a-HfO2 (6.7 OH/nm²), reaction O-H* + Hf(NMe2)4 → O-Hf(NMe2)3* + HNMe2 (Hf(NMe2)4 = tetrakis(dimethylamido)hafnium) at a full inhibitor layer of butyl(dimethylamino)dimethylsilane (bound by SiMe2(nBu)(NMe2) + H* → SiC6H15* + C2H7N; 2.5 per nm²), 10 Pa gas pressure, 1.19 nm² cell
functional: transition-state theory on ωB97M-V//r2SCAN+rVV10
remark: not checked against measurements; a surface atom is drawn up, over an unknown barrier; an unconfirmed saddle; one patch of a glass that a learned potential made; with estimated vibrations
base-10 logarithm of the unimolecular rate constant from the adsorbed state in s⁻¹ at 250 °C: -15.6

bare W(110), reaction [C4H9S]* + SiH3(NiPr2) → NiPr2* + [C4H9S]SiH3 (SiH3(NiPr2) = (diisopropylamino)silane) at a full inhibitor layer of butanethiol (bound by BuSH → C4H9S* + ½ H2; 6.1 per nm²), less one molecule per cell,, 1.48 nm² cell, gas at 10 Pa
functional: transition-state theory on rev-vdW-DF2//r2SCAN+rVV10
remark: not checked against measurements; from a constrained structure, not a true saddle; the reference layer relaxed to a lower form; with estimated vibrations
base-10 logarithm of the unimolecular rate constant from the adsorbed state in s⁻¹ at 250 °C: -17.5

clean Ru(0001) surface, reaction Ru(tmm)(CO)3 → Ru(tmm)(CO)2* + CO* (Ru(tmm)(CO)3 = tricarbonyl(trimethylenemethane)ruthenium) at a full inhibitor layer of imidazole (bound by imidazole → C3H3N2* + ½ H2; 4.4 per nm²), 10 Pa gas pressure, 1.57 nm² cell
functional: transition-state theory on rev-vdW-DF2//r2SCAN+rVV10
remark: not checked against measurements; a spectator ligand has slipped on or left its metal; the inhibitors move aside, over an unknown barrier; with estimated vibrations
base-10 logarithm of the unimolecular rate constant from the adsorbed state in s⁻¹ at 250 °C: -11.2

clean Cu(111) surface, reaction AlCl3 → AlCl2* + Cl* at a full inhibitor layer of aniline (bound by aniline → C6H6N* + ½ H2; 5.4 per nm²), less one molecule per cell,, 10 Pa gas pressure, 1.48 nm² cell
functional: transition-state theory on optB88-vdW//r2SCAN+rVV10
remark: not checked against measurements; from a constrained structure, not a true saddle; the top may be a constrained point on the way into the layer; with estimated vibrations
base-10 logarithm of the unimolecular rate constant from the adsorbed state in s⁻¹ at 250 °C: 4.8

amorphous Si3N4, surface groups: 4.3 NH2/nm² + 4.3 NH/nm², reaction [C6H12BO2]* + Ru(tmm)(CO)3 → [C6H12BO2]Ru(tmm)(CO)2* + CO (Ru(tmm)(CO)3 = tricarbonyl(trimethylenemethane)ruthenium) at a full inhibitor layer of pinacolborane (bound by HBpin + H* → BC6H12O2* + H2; 1.7 per nm²), less one molecule per cell,, 10 Pa gas pressure, 1.16 nm² cell
functional: transition-state theory on rev-vdW-DF2//r2SCAN+rVV10
remark: not checked against measurements; its edge-sharing tetrahedra may be unusually reactive; one patch of a glass that a learned potential made; the slab has a lower form; with estimated vibrations
base-10 logarithm of the unimolecular rate constant from the adsorbed state in s⁻¹ at 250 °C: -6.2

0.50 ML O/Mo(110) in the (2×1) phase (3-fold hollow sites), reaction [C2H6N]* + Ru(EtCp)2 → EtCp* + [C2H6N]Ru(EtCp) (Ru(EtCp)2 = bis(ethylcyclopentadienyl)ruthenium) at a full inhibitor layer of (dimethylamino)trimethylsilane (bound by SiMe3(NMe2) → SiC3H9* + C2H6N*; 1.1 per nm²), 10 Pa gas pressure, 1.82 nm² cell
functional: transition-state theory on rev-vdW-DF2//r2SCAN+rVV10
remark: not checked against measurements; a structure isn't fully relaxed; from a constrained structure, not a true saddle; the products lie above the transition state; with estimated vibrations
base-10 logarithm of the unimolecular rate constant from the adsorbed state in s⁻¹ at 250 °C: -16.9

SiOCH, modeled as methylated amorphous SiO2 with 2.8 Si-CH3 and 1.4 OH per nm², reaction Si(NCO)4 → SiC4N4O4(CH3)* (in which the surface's Si-C bond parts, with what it took from the surface in brackets), 10 Pa gas pressure, 1.45 nm² cell
functional: transition-state theory on optB88-vdW//r2SCAN+rVV10
remark: r2SCAN+rVV10 missed its lab check on sticking probabilities; one patch of a glass that a learned potential made; the slab may have a lower form; with estimated vibrations
base-10 logarithm of the unimolecular rate constant from the adsorbed state in s⁻¹ at 250 °C: -13.6

NH-terminated TiN(111) (a full NH monolayer on the sites of the next N layer), reaction N-H* + MoOCl4 → N-MoCl4(OH)*, 10 Pa gas pressure, 0.93 nm² cell
functional: transition-state theory on rev-vdW-DF2//r2SCAN+rVV10
remark: this method missed its lab check on sticking probabilities; crowded by its periodic images; the adsorbed molecule is an ion
base-10 logarithm of the unimolecular rate constant from the adsorbed state in s⁻¹ at 250 °C: -0.9

amorphous Al2O3 surface with 7.2 F atoms per nm², reaction [C6H7N]* + MoCl5 → [C6H7N]·MoCl5 at a full inhibitor layer of aniline (bound by aniline → aniline*; 0.9 per nm²), 10 Pa gas pressure, 1.11 nm² cell
functional: transition-state theory on rev-vdW-DF2//r2SCAN+rVV10
remark: not checked against measurements; one patch of a glass that a learned potential made; the slab has a lower form; with estimated vibrations
base-10 logarithm of the unimolecular rate constant from the adsorbed state in s⁻¹ at 400 °C: 4.4